Calculated properties

According to transition-state theory on optB88-vdW//r2SCAN+rVV10, bis(ethylcyclopentadienyl)ruthenium adsorbed on a full inhibitor layer of (3-aminopropyl)triethoxysilane (bound by APTES + H* → SiC7H18NO2* + C2H6O; 0.7 per nm²) on methylated amorphous SiO2 (a model of SiOCH), with 2.8 Si-CH3 and 1.4 OH per nm² (1.45 nm² cell, gas at 10 Pa) (remark: not checked against measurements; one patch of a glass that a learned potential made; the slab may have a lower form; with estimated vibrations) has a log10 of the equilibrium fractional coverage by the intact molecule, ignoring reactions (250 °C) of -4.3.